crystal & symmetry & method & result \\
\hline
CuFe2F8·2H2O & C2/c, monoclinic & r²SCAN+U & a-axis electron effective mass 7.5 m_0; electron effective mass along b 32 m_0 \\
(O2)FeF6 & P-1, triclinic & r²SCAN+rVV10 & electron effective mass at 5° from [1−11] 46 m_0 \\
KTlOsCl6 & C2 & r²SCAN+rVV10 & electron effective mass along the c axis 3.2 m_0; electron effective mass along b 30 m_0 \\
Na2UPuN4 & P2/m & r2SCAN meta-GGA & effective mass of electrons at an angle of 3° to the crystallographic c axis 5.2 m_0; electron effective mass along b 6.7 m_0; electron eff. mass (3° off the (100) normal) 42 m_0 \\
rubidium copper bromide (Rb2Cu3Br8) & P-1, triclinic & r²SCAN+rVV10 & electron m* at 4° relative to the a axis 2.7 m_0; electron effective mass at 15° from the normal to the ab plane 38 m_0; electron effective mass m_e* (15° off the b-axis) 45 m_0 \\
rubidium thallium iron iodide (RbTlFe2I8) & C2/m, monoclinic & r²SCAN+U+rVV10 & electron effective mass at 7° from [10−1] 14 m_0; electron effective mass along b 14 m_0; electron effective mass at 21° from the normal to the ab plane 17 m_0 \\
CaBi(BO3)2 & R-3 & r2SCAN meta-GGA & m_e* (∥ ab) 1.4 m_0 \\
thallium iron gold chloride (TlFe2AuCl8) & P-1, triclinic & r²SCAN+U+rVV10 & electron m* at 14° relative to the a axis 22 m_0; electron effective mass at 21° from [1−1−1] 34 m_0 \\